Task: estimate the r2SCAN+rVV10 result for a W(110) [Im3̄m]/BeS(110) [F4̄3m] stack (remark: this method failed a lab check: work of separation).
Answer: interface separation energy 1.88 J/m^2